| compound | space group | system | theory | remark | result | experiment |
|---|---|---|---|---|---|---|
| Sc3TiSn2N2 | P3m1 | +1.6% biaxial strain in the (0001) plane | SevenNet-l3i5 (machine-learned potential) | - | cell volume per atom 16.9 A^3/atom | - |
| GaTi2 | Cmcm, #63 | under +1.5% shear between [001] and [100] | PET-OMat-S (machine-learned potential) | - | E_strain 0.730 meV per atom; tangential stress 0.967 GPa | - |
| cubic FeLaO3 | - | - | GGA-PBEsol | - | magnetization M 0.54 μ_B/atom | FeLaO3 (orthorhombic perovskite, Pnma): saturation moment per atom = 0.0088 μB (single crystal, in a saturating field, weak ferromagnetic moment of canted antiferromagnet) |
| AuIn5La | P4/mmm, #123 | - | HSE06 | - | lowest ω_opt(Γ) (< 0 if imaginary) 56.09 cm⁻¹ | - |
| PdAuSb4 | P4/mmm | - | WC | - | heat of formation -0.12 eV per atom | - |
| HfSc2Zn6Zr3 | I4mm, #107 | -1% isotropic strain within the (001) plane | HSE06 | - | near-Fermi-level density of states (DOS, window half-width ≈ 0.4 eV) 0.494 states/eV per atom | - |
| Fe5In | Cmmm, #65 | - | GGA-PBEsol | - | near-Fermi-level density of states (DOS, window half-width ≈ 0.2 eV) 0.874 states/eV per atom; spin polarization around the Fermi energy -34.60 %; maximum atom-resolved spin moment 2.441 μ_B | - |
| ScAlO3 | P63/mmc | - | r²SCAN | doubtful: the cell is unstable against strain in DFT | elastic constant C11 254.0 GPa; elastic constant C12 293.4 GPa; elastic constant C13 73.71 GPa; elastic constant C33 308.1 GPa; elastic constant C44 76.28 GPa | - |
| AgAl | Pmma, #51 | - | rSCAN | - | near-Fermi-level density of states (DOS, window half-width ≈ 0.2 eV) 0.166 states/eV per atom | - |
| C6VZr5 | C2/m, #12 | -2.25% equibiaxial strain in (001), other strain components zero | r²SCAN | - | mean nearest-neighbor separation 2.234 Å; minimum first-shell coordination distance d_min of Zr 2.277 Å; longest Zr–X distance (X = first-shell neighbor) 2.358 Å | - |
| CrRuIrGa | R3m | - | r²SCAN | - | magnetization M 0.00 μ_B/atom | - |
| CaCu2Sn2 | I4/mmm, #139 | - | HSE06 | - | calculated bandgap 0.00 eV | - |
| Ga4NiRu2Y | R-3m, #166 | - | GGA-PBEsol | - | elastic constant C33 155.5 GPa; elastic constant C44 62.05 GPa; Poisson's ratio (Hill) 0.314; longitudinal sound velocity vl (polycrystalline) 4.951 km/s; isotropic aggregate VS 2.578 km/s; Debye temperature derived from elastic moduli 344.1 K | - |
| CdZnSeTe | R3m | - | Stillinger-Weber (force field) | without LO-TO splitting | ω_max(Γ) 301 cm⁻¹ | - |
| Te8W5 | C2/m, #12 | -0.75% strain applied along the [001] axis | r²SCAN | - | near-Fermi-level density of states (DOS, window half-width ≈ 0.4 eV) 0.511 states/eV per atom; E_strain 0.513 meV per atom; uniaxial normal stress (compression negative) -0.936 GPa | - |
| AgCo3Ru | R3m, #160 | - | r²SCAN | - | cell volume per atom 12.9 A^3/atom | - |